compound & symmetry & system & theory & result \\
\hline
Cu5AuZn7 & Imm2 & 197Au Mössbauer spectrum & r²SCAN & quadrupole splitting (QS) at the Au site 0.45 mm/s; Au-site Vzz 4.22 ×10²¹ V/m²; EFG asymmetry parameter η at the Au site 0.04 \\
Sr2Pd4AuSb3 & P-4m2 & 197Au Mössbauer spectrum & r²SCAN & quadrupole splitting (QS) at the Au site 1.39 mm/s; Au-site Vzz 13.1 ×10²¹ V/m²; EFG asymmetry parameter η at the Au site 0.00 \\
Rh8Ir2Pt & C2/m & 193Ir Mössbauer spectrum & r²SCAN & quadrupole splitting (QS) at the Ir site -0.10 mm/s; Ir-site Vzz -0.67 ×10²¹ V/m²; EFG asymmetry parameter η at the Ir site 0.18 \\
Nb3AuN & Cmcm & 197Au Mössbauer spectrum & r²SCAN & quadrupole splitting (QS) at the Au site 3.35 mm/s; Au-site Vzz 30.6 ×10²¹ V/m²; EFG asymmetry parameter η at the Au site 0.45 \\
AuAsTe4 & C2/m & 197Au Mössbauer spectrum & r2SCAN+rVV10 & quadrupole splitting (QS) at the Au site 0.23 mm/s; Au-site Vzz 2.17 ×10²¹ V/m²; EFG asymmetry parameter η at the Au site 0.25 \\
Au6In2Si & R-3m & 197Au Mössbauer spectrum & r²SCAN & quadrupole splitting (QS) at the Au site -1.11 mm/s; Au-site Vzz -9.89 ×10²¹ V/m²; EFG asymmetry parameter η at the Au site 0.58 \\
Na4InIr3S8 & R-3m & 193Ir Mössbauer spectrum & r²SCAN & quadrupole splitting (QS) at the Ir site 1.59 mm/s; Ir-site Vzz 10.3 ×10²¹ V/m²; EFG asymmetry parameter η at the Ir site 0.15 \\
AuTa2S4 & Imm2 & 197Au Mössbauer spectrum & r²SCAN & quadrupole splitting (QS) at the Au site -4.80 mm/s; Au-site Vzz -45.1 ×10²¹ V/m²; EFG asymmetry parameter η at the Au site 0.10 \\